Computed values

DFT (r2SCAN) run on NaOsO3 [Pnma], no spin finished: crystallographic density Dx = 8.08 g/cm3, cohesion energy = 4.93 eV atom⁻¹, electronic density of states at the Fermi level N(EF) = 0.61 per eV per atom